DFT results

Task: estimate the PBEsol + transition-state theory with r²SCAN vibrations result for the osmium self-interstitial in tetragonal Os₂Al₃ (I4/mmm) (remark: the same calculation in r2SCAN missed its lab check on diffusion in compounds; its lowest form is Os on Al's site plus Al interstitial; a lower path may exist; uses lower magnetic states in which it wasn't relaxed).
Answer: log10 D_d ∥ c (defect diffusivity in cm²/s, T = 300 °C) -9.8